Simulation summary

Task: estimate the DFT (r2SCAN) result for a neutral calcium antisite on the lead site in CaPb₄S₅ (No. 87) (supercell of 40 atoms).
Answer: mean outward shift of the defect site's first shell of neighbours -0.085 Å and largest shift of a host atom 0.114 Å

Q: What does DFT (r2SCAN) give for a neutral tantalum-site vacancy (site 1 of 2) in ZrTa₃C₄ (No. 166) (supercell of 32 atoms)?
A: The mean outward shift of the defect site's first shell of neighbours is 0.071 Å and the largest shift of a host atom is 0.082 Å.

Q: What does DFT (r2SCAN) give for a neutral Fe-on-Si antisite in Mn4Fe2GeSi (P-4m2) (32-atom cell)?
A: The mean outward shift of the defect site's first shell of neighbours is -0.004 Å and the largest shift of a host atom is 0.071 Å.

Task: estimate the DFT (r2SCAN) result for a neutral nickel antisite on the magnesium site in MgRh₄NiIn₂ (No. 123) (supercell of 32 atoms).
Answer: mean outward shift of the defect site's first shell of neighbours -0.052 Å and largest shift of a host atom 0.052 Å